Computed values

With DFT-LDA, we obtain for Si- and Sn-codoped o-HfO<sub>2</sub> (Pca2₁), Si at 3.12% and Sn at 3.12% of the cation sublattice (fully relaxed at zero stress, one Hf<sub>30</sub>SiSnO<sub>64</sub> special quasirandom structure, uniform switching path that exchanges the polar and spacer layers) (remark: not checked against measurements; another path to the same state is lower) a transition-state energy for polarization switching, relative to the initial polar state of 91.0 meV per formula unit. Calculations on wurtzite Zn<sub>0.67</sub>Mg<sub>0.33</sub>O with lanthanum substituted on 4.17% of cation sites and a compensating cation-vacancy concentration of 2.08% of cation sites (fully relaxed, one Zn<sub>29</sub>Mg<sub>16</sub>La<sub>2</sub>O<sub>48</sub> SQS, lowest unconstrained polarization switching pathway found for 48 f.u.) with r2SCAN+rVV10 (remark: not checked against measurements) yield a transition-state energy for polarization switching, relative to the initial polar state of 37.9 meV per formula unit. With HSE06 on r2SCAN+rVV10 geometries, we obtain for orthorhombic (oIII, Pca2_1) ZrO<sub>2</sub> with 3.12% of its oxygen sites left vacant without charge compensation ((111) film, biaxial strain of 0%, Zr<sub>32</sub>O<sub>62</sub> cell, homogeneous reversal via Pbcm in which oxygen passes through the cation planes) (remark: not checked against measurements) a transition-state energy for polarization switching, relative to the initial polar state of 152.6 meV per formula unit. With DFT (PBEsol), we obtain for wurtzite Al0.75Sc0.25N with Be on 2.08% of the cation sites and O on 2.08% of the anion sites (stress-free, one quasi-random Al35Sc12BeN47O cell, lowest unconstrained path found for polarization reversal in 48 formula units) (remark: not checked against measurements) a transition-state energy for polarization switching, relative to the initial polar state of 63.5 meV per formula unit. Calculations on polar orthorhombic (Pca21) HfO2 with Sr on 3.12% of the cation sites, compensating vacancies on 1.56% of the O sites and uncompensated vacancies on 1.56% of the O sites (stress-free, one quasi-random Hf31SrO62 cell, uniform polarization reversal through the tetragonal structure) with DFT-LDA (remark: not checked against measurements; the tetragonal structure is distorted) yield a transition-state energy for polarization switching, relative to the initial polar state of 73.1 meV per formula unit, a total energy change on polarization reversal with the dopant configuration frozen of 36.5 meV per formula unit and a P<sub>s</sub> = ΔP/2 along the c axis of 51.9 μC cm⁻². With r2SCAN+rVV10, we obtain for Li-doped polar orthorhombic HfO<sub>2</sub> (Pca2₁) with Li on 6.25% of cation sites and charge-compensating vacancies on 4.69% of O sites (fully relaxed, one Hf<sub>30</sub>Li<sub>2</sub>O<sub>61</sub> SQS, lowest unconstrained polarization switching pathway found for 32 f.u.) (remark: not checked against measurements) a transition-state energy for polarization switching, relative to the initial polar state of 15.2 meV per formula unit. With r2SCAN meta-GGA, we obtain for La- and W-codoped o-Hf<sub>0.5</sub>Zr<sub>0.5</sub>O<sub>2</sub> (Pca2₁), La at 6.25% and W at 3.12% of the cation sublattice (0 GPa, one Zr<sub>15</sub>Hf<sub>14</sub>La<sub>2</sub>WO<sub>64</sub> quasirandom supercell, spatially uniform +P to −P switching, cross-plane oxygen motion through Pbcm) (remark: not checked against measurements) a transition-state energy for polarization switching, relative to the initial polar state of 151.9 meV per formula unit, a total energy change on polarization reversal with the dopant configuration frozen of 4.6 meV per formula unit and a P<sub>s</sub> = ΔP/2 along the c axis of 69.5 μC cm⁻². With r2SCAN meta-GGA, we obtain for the polar orthorhombic Pca21 phase of ZrO<sub>2</sub> with selenium on 6.25% of the anion sites (Zr<sub>32</sub>O<sub>60</sub>Se<sub>4</sub> cell at zero stress, coherent polarization reversal via the tetragonal structure) (remark: not checked against measurements; the tetragonal structure is no minimum here, so the path may pass by others) a transition-state energy for polarization switching, relative to the initial polar state of 174.9 meV per formula unit, a total energy change on polarization reversal with the dopant configuration frozen of -0.1 meV per formula unit and a P<sub>s</sub> = ΔP/2 along the c axis of 58.7 μC cm⁻². With HSE06 on r2SCAN+rVV10 geometries, we obtain for wurtzite-type GaN with calcium substituted on 16.7% and silicon on 16.7% of the cation sites ((0001) film, in-plane biaxial strain -2%, a single quasi-random Ga<sub>32</sub>Ca<sub>8</sub>Si<sub>8</sub>N<sub>48</sub> configuration, best (lowest) unconstrained path found for reversing P in 48 f.u.) (remark: not checked against measurements) a transition-state energy for polarization switching, relative to the initial polar state of 78.3 meV per formula unit. Calculations on polar orthorhombic (Pca21) ZrO2 with N on 3.12% of the anion sites and compensating vacancies on 1.56% of the O sites ((001) film at -2% biaxial strain, Zr32O61N2 cell, lowest unconstrained path found for polarization reversal in 32 formula units) with DFT (PBEsol) (remark: not checked against measurements) yield a transition-state energy for polarization switching, relative to the initial polar state of 27.8 meV per formula unit. With r2SCAN meta-GGA, we obtain for the polar Pca2₁ phase of ZrO<sub>2</sub> with 12.5 cat.% Al and compensating vacancies on 3.12% of O sites, the Al filling adjacent cation planes perpendicular to b in turn (zero stress, Zr<sub>28</sub>Al<sub>4</sub>O<sub>62</sub> supercell, homogeneous switching via Pbcm with O atoms crossing the cation planes) (remark: not checked against measurements; the polar phase is strongly distorted; includes an atom's hop to another site) a transition-state energy for polarization switching, relative to the initial polar state of 169.6 meV per formula unit, a total energy change on polarization reversal with the dopant configuration frozen of 15.8 meV per formula unit and a P<sub>s</sub> = ΔP/2 along the c axis of 80.1 μC cm⁻². Calculations on Ba-doped polar orthorhombic Hf<sub>0.5</sub>Zr<sub>0.5</sub>O<sub>2</sub> (Pca2₁) with Ba on 3.12% of cation sites and charge-compensating vacancies on 1.56% of O sites (Zr<sub>16</sub>Hf<sub>15</sub>BaO<sub>63</sub> SQS (one configuration), (111) film strained biaxially by -1%, collective polarization reversal with role reversal of polar and spacer layers) with DFT (PBEsol) (remark: not checked against measurements) yield a transition-state energy for polarization switching, relative to the initial polar state of 59.7 meV per formula unit, a total energy change on polarization reversal with the dopant configuration frozen of 32.4 meV per formula unit and a P<sub>s</sub> = ΔP/2 along the c axis of 50.9 μC cm⁻². With DFT-LDA, we obtain for polar orthorhombic (Pca21) HfO2 with Mg on 6.25% of the cation sites and compensating vacancies on 3.12% of the O sites ((001) film at -2% biaxial strain, one quasi-random Hf30Mg2O62 cell, uniform polarization reversal with the polar and spacer layers swapping roles) (remark: not checked against measurements) a transition-state energy for polarization switching, relative to the initial polar state of 57.5 meV per formula unit, a total energy change on polarization reversal with the dopant configuration frozen of 50.2 meV per formula unit and a P<sub>s</sub> = ΔP/2 along the c axis of 48.5 μC cm⁻². Calculations on wurtzite AlN with Be on 16.7% of the cation sites and Zr on 16.7% of the cation sites (stress-free, one quasi-random Al32Be8Zr8N48 cell, uniform polarization reversal through the layered hexagonal structure) with r2SCAN meta-GGA (remark: not checked against measurements) yield a transition-state energy for polarization switching, relative to the initial polar state of 176.2 meV per formula unit, a total energy change on polarization reversal with the dopant configuration frozen of -3.7 meV per formula unit and a P<sub>s</sub> = ΔP/2 along the c axis of 118.6 μC cm⁻². With HSE06 on r2SCAN+rVV10 geometries, we obtain for polar orthorhombic (Pca21) Hf0.5Zr0.5O2 with La on 3.12% of the cation sites and H on 1.56% of the anion sites (stress-free, one quasi-random Zr16Hf15LaO63H cell, lowest unconstrained path found for polarization reversal in 32 formula units) (remark: not checked against measurements) a transition-state energy for polarization switching, relative to the initial polar state of 67.9 meV per formula unit. Calculations on wurtzite Zn<sub>0.67</sub>Mg<sub>0.33</sub>O with 4.17% Ca on the cation sublattice (fully relaxed, one Zn<sub>30</sub>Mg<sub>16</sub>Ca<sub>2</sub>O<sub>48</sub> SQS, lowest unconstrained polarization switching pathway found for 48 f.u.) with r2SCAN+rVV10 (remark: not checked against measurements; its saddle is one of uniform reversal) yield a transition-state energy for polarization switching, relative to the initial polar state of 45.0 meV per formula unit.